First-principles data

At the MACE-MPA-0 (machine-learned potential) level, MgPtTiO$_4$ (Imma, No. 74) (+2% uniaxial strain along [001]) shows a V/N of 12 Å³/atom.